HSE06 + one-dimensional multiphonon theory run on rutile O₂Ti (P4₂/mnm, #136), Os-for-Ti substitution, μ_tot(q = +2) = 2 μB, μ_tot(q = +1) = 3 μB (remark: depends on the cell's size; the host also self-traps holes; from an extrapolated curve; depends on where the coupling is taken; such values missed their lab check badly, and real capture can be far faster) finished: direct NMP hole capture cross section, 300 K, charge state +1 = 8.8e-18 cm², direct NMP hole capture cross section, 150 K, charge state +1 = 8.5e-18 cm², direct NMP hole capture cross section, 450 K, charge state +1 = 1e-17 cm², hole capture coefficient Cp at room temperature by direct multiphonon capture, initial charge state +1 = 6.3e-11 cm³/s, local Arrhenius activation energy of the cross-section for capturing a hole at charge +1, near 300 K = 0.01 eV